Computed values

According to PET-OMat-S (machine-learned potential), Lu₂CoNi₃ (No. 166) has an elastic stiffness coefficient c44 of 48.42 GPa, a Voigt-Reuss-Hill Poisson ratio ν_VRH of 0.318, a polycrystalline longitudinal sound velocity of 4.234 km/s, a transverse elastic wave velocity in the polycrystal of 2.187 km/s and an elastic Debye temperature θD of 298.6 K.
At the BLYP level, Pt2PdSi (Fmmm) shows a calculated VBM–CBM gap of 0.00 eV.
At the LDA+SOC level, Sr₃Mg₂Cu₂As₄ (No. 164) shows a mean atomic volume of 22.0 Å^3/atom.
At the r²SCAN+D4 level, ordered AlP₀.₂₅As₀.₇₅ (No. 115) shows a CBM effective mass of 0.31 m_e.
According to HSE06, TiPd (No. 129) has a DOS near EF (about ±0.2 eV) of 0.550 states/eV per atom.
According to PBEsol, W₂IrPt (No. 123) has an elastic stiffness coefficient c44 of 233.7 GPa, a free-carrier plasma energy averaged over all directions of 6.277 eV, a Drude plasma frequency for light polarized in the basal plane of 6.908 eV, a direction-averaged ρλ of 9.815 10⁻¹⁶ Ω m², a resistivity–mean free path product in the basal plane of 8.274 10⁻¹⁶ Ω m² and a ρλ figure of merit for c-axis transport of 15.64 10⁻¹⁶ Ω m².
According to HSE06, Mg3HgO4 (Cmmm) has a calculated direct gap Eg,dir of 2.568 eV.
At the OFR2 level, HfCu₂Zn (No. 123) (on the lattice of HfIr2Zn) shows a DOS near EF (about ±0.2 eV) of 0.842 states/eV per atom.
According to LDA, Ge3Si (P-4m2) (at 8 GPa) (remark: doubtful: the gap is so narrow that the bands may be inverted) has a hole effective mass (harmonic mean over directions) of 0.122 m_e.
At the r²SCAN+D3(BJ)-ATM level, Sr3CaS4 (Cmmm) shows a static dielectric constant κ of 10.6.
According to HSE06, Sr₂CaWO₆ (No. 12) has a B0 of 124 GPa.
According to PET-OMat-S (machine-learned potential), MnSnF₆ (No. 148) (remark: not the ground state) has a lowest zone-center optical phonon frequency (negative if imaginary) of 76.23 1/cm.
According to PBEsol, Ti₆O (No. 162) (-2% uniaxial strain along [11-20]) has a DOS near EF (about ±0.2 eV) of 0.778 states/eV per atom, an E_strain of 3.057 meV per atom and a σ_uniaxial (tensile > 0) of -3.143 GPa.
According to r2SCAN, Cd₂Sn₂PAs₃ (No. 5) (remark: doubtful: the gap is so narrow that the bands may be crossed or inverted) has a calculated direct gap Eg,dir of 0.137 eV.
At the rev-vdW-DF2 level, Sr2SCl2 (P-3m1) shows an elastic stiffness coefficient c33 of 20.01 GPa, an elastic stiffness coefficient c44 of 22.94 GPa and a Voigt-Reuss-Hill Poisson ratio ν_VRH of 0.284.
At the r²SCAN+rVV10 level, MnBeZn₂O₄ (No. 121) (-2.4% uniaxial strain along [110], other dimensions held) shows a magnetic moment of 0.62 μB per atom.
According to r2SCAN, LaRhNiGa₂ (No. 119) has a phonon-limited basal-plane resistivity at room temperature of 60.68 uOhm cm, a phonon-induced electrical resistivity in the c direction at room temperature of 22.88 uOhm cm, a λe-ph of 0.648 and an electronic MFP λe (T = 300 K) of 3.995 nm.
At the PBEsol level, GaB7N8 (P3m1) shows a calculated VBM–CBM gap of 4.69 eV.
At the r2SCAN level, PbHg₄Se₄Te (No. 119) (on the lattice of CdHg4Se4Te) (remark: without LO-TO splitting) shows a highest optical phonon frequency at Γ of 175 1/cm.
According to PBEsol, Ag₂Cu (No. 123) has a calculated VBM–CBM gap of 0.00 eV.
According to PBEsol, HfPt₂Au (No. 139) has a lowest zone-center optical phonon frequency (negative if imaginary) of 113.0 1/cm.
At the PBEsol level, YbLu₃Co₈ (No. 115) (remark: doubtful) shows a DOS near EF (about ±0.4 eV) of 1.622 states/eV per atom and an YbCo₂–LuCo₂ mixing energy (Fd3̄m endmembers as reference) of 1.425 meV per atom.
According to r²SCAN+rVV10, FeRhCoSi (No. 216) (+2% uniaxial strain along [001], other dimensions held) has a DOS near EF (about ±0.2 eV) of 0.611 states/eV per atom, a Fermi velocity averaged over the Fermi surface of 3.706 10⁵ m/s, an electron spin polarization in an energy window around EF of -48.78 %, a max. atomic spin moment ms of 3.276 Bohr magnetons, an E_strain of 3.942 meV per atom and a σ_uniaxial (tensile > 0) of 5.245 GPa.
According to PBEsol, Hf4AuGeN2 (P-6m2) has a mean atomic volume of 15.2 Å^3/atom.